DFT results

PBEsol predicts that NaLiRaSnSe4 (I-4, #82) (+1.2% [001] uniaxial strain) has a strain energy per atom of 0.385 meV/atom and an applied uniaxial stress (σ > 0 for tension) of 0.357 GPa. vdW-DF2 gives YMn2Zn (R3m, #160) a calculated bandgap energy of 0.0 eV. rVV10 predicts that TiMo3S5Te3 (P3m1, #156) has a wavenumber of the lowest-lying optical phonon at the Brillouin zone centre (negative if imaginary) of 16.03 cm⁻¹. MACE-MPA-0 (machine-learned potential) predicts that ZrPtGe (F-43m, #216) (remark: without LO-TO splitting) has a maximum zone-center phonon frequency (no LO-TO splitting) of 205 cm⁻¹. r²SCAN gives InAl4BP6 (P3m1, #156) (remark: without LO-TO splitting) a maximum zone-center phonon frequency (no LO-TO splitting) of 726 cm⁻¹. r2SCAN+rVV10 predicts that LaAl2Si2 (P-3m1, #164) ((0001) in-plane biaxial strain of +3%) has a density of states N(E) averaged over approximately EF ± 0.2 eV of 0.351 states/eV per atom, a strain energy per atom of 14.44 meV/atom and a half-trace of the in-plane stress tensor (compression negative) of 3.471 GPa. PBEsol predicts that MgCdZn2Te2S2 (Cm, #8) (remark: doubtful) has a hole effective mass (harmonic mean over directions) of 0.269 m0. r2SCANh predicts that Mg2Hg2Se3Te (R3m) (-1% biaxial strain in the (11-20) plane) has an average volume per atom of 29 A^3/atom. WC predicts that Zn2SnS4 (I-4, #82) has an electron effective mass of 0.19 m0. r²SCAN predicts that Zr2PdZn3In2 (P-4m2, #115) has a ΔEf of -0.3 eV per atom. HISS predicts that ZrMgSi (P-6m2, #187) has a Debye characteristic temperature from elastic data of 454.7 K. r2SCAN+rVV10 gives MoN2 (P63/mmc, #194) (-1.2% [11-20] uniaxial strain) a strain energy per atom of 2.157 meV/atom and an applied uniaxial stress (σ > 0 for tension) of -5.852 GPa. r2SCAN+D4 gives SrMgZn2F8 (Cmmm, #65) ((001) in-plane biaxial strain of +2.4%) (remark: without LO-TO splitting) a maximum zone-center phonon frequency (no LO-TO splitting) of 485 cm⁻¹. DSH predicts that Na2YBiTe4 (P2/m, #10) ((100) in-plane biaxial strain of -1%) has a calculated direct band gap of 2.308 eV. r²SCAN gives Hf2TiAl (P4/mmm, #123) a density of states N(E) averaged over approximately EF ± 0.2 eV of 0.882 states/eV per atom, a ⟨vF⟩ of 2.224 10⁵ m/s, an unscreened plasma energy averaged over polarisation directions of 3.491 eV, an in-plane Drude plasma frequency of 3.535 eV, an unscreened plasma frequency along c of 3.402 eV and a directionally averaged resistivity–mean free path product of 13.35 10⁻¹⁶ Ω m². LDA gives TiNbAl2 (Fm-3m) a calculated bandgap energy of 0.0 eV. r²SCAN gives Rb3KH4 (Cmmm) an average ε∞ of 2.628 and a static refractive index n(0) averaged over directions of 1.621. PBEsol predicts that KGeSb (P3m1, #156) has a single-crystal elastic constant C44 of 15.08 GPa, a Poisson's ratio (Voigt–Reuss–Hill average) of 0.257, an aggregate compressional wave velocity VP of 3.488 km/s, a S-wave velocity of the polycrystalline material of 1.996 km/s and a Debye characteristic temperature from elastic data of 209.6 K. HISS gives Ga2Al2As3Sb (C2, #5) an electron effective mass of 0.18 m0. r²SCAN gives GaAlB2N4 (Amm2) (-1.5% biaxial strain in the (001) plane) an average volume per atom of 8 A^3/atom. r2SCAN+D3(BJ)-ATM predicts that SrCdOTe (P63mc, #186) has an electron effective mass of 0.22 m0. HISS gives pyrite-type PtBi2 a calculated bandgap energy of 0.0 eV. As measured, it has a band gap of 0 eV (β, a metal, no gap). PBEsol gives InGaPAs (P3m1, #156) ((10-10) in-plane biaxial strain of -1.6%) a wavenumber of the lowest-lying optical phonon at the Brillouin zone centre (negative if imaginary) of 31.78 cm⁻¹. HISS predicts that Y10PN (P2/m) (+1% biaxial strain in the (001) plane) has a density of states N(E) averaged over approximately EF ± 0.4 eV of 1.005 states/eV per atom, a strain energy per atom of 2.458 meV/atom and a half-trace of the in-plane stress tensor (compression negative) of 1.252 GPa.